DFT results

Calculations on LaBi2O4F in #123 with r2SCAN yield an electron density of states mass of 0.32 m_e, an effective density of conduction states at 300 K of 4.5e+18 per cm³, a distance to the next conduction band of 2.95 eV, a hole mass of 1.5 m_e, a hole density of states mass of 4.1 m_e and an effective density of valence states at 300 K of 2.1e+20 per cm³. Calculations on Sr5V3O12(O2) in #176 with r2SCAN yield a mean Bader charge (Sr) of 1.67 e, a mean Bader charge (V) of 2.22 e and a mean Bader charge (O) of -1.07 e. Calculations on lutetium iron titanium oxide (Lu2FeTiO6) in #2 with r²SCAN+U yield an electron mass (at 18° from the normal to the ab plane) of 2.5 m_e, an electron mass (at 2° from [110]) of 4.9 m_e and an electron mass (at 18° from [1−10]) of 7.7 m_e. With r²SCAN+rVV10, we obtain for NaSrAs in Pnma a field gradient Vzz (Na) of 0.47 ×10²¹ V/m², a field gradient's asymmetry (Na) of 0.95, a quadrupole coupling size (Na) of 1.19 MHz, a highest NQR line (Na) of 0.677 MHz, a field gradient Vzz (Sr) of 4.67 ×10²¹ V/m² and a field gradient's asymmetry (Sr) of 0.05. With HSE06, we obtain for the Rh-Al compound Rh3Al in #139 a calculated band gap of 0.0 eV. Calculations on pyrochlore In2Ru2O7 with r2SCAN yield an elastic constant (C11) of 355 GPa, an elastic constant (C12) of 139 GPa and an elastic constant (C44) of 81.4 GPa. With r²SCAN+rVV10, we obtain for cesium rubidium silver phosphide (CsRbAgP) in #40 an electrons per atom (filled shells, Cs 5p) of 5.9, a band centre from the valence band top (filled shells, Cs 5p) of -9.56 eV, an electrons per atom (filled shells, Rb 4p) of 6.0, a band centre from the valence band top (filled shells, Rb 4p) of -12.39 eV, an electrons per atom (filled shells, Ag 4d) of 9.8 and a band centre from the valence band top (filled shells, Ag 4d) of -4.14 eV. With r²SCAN shifted to the HSE06 gap, we obtain for Ag2MgGeS4 in Pmn21 a refractive index at 589 nm (along a) of 2.45, a refractive index at 589 nm (along b) of 2.52 and a refractive index at 589 nm (along c) of 2.52.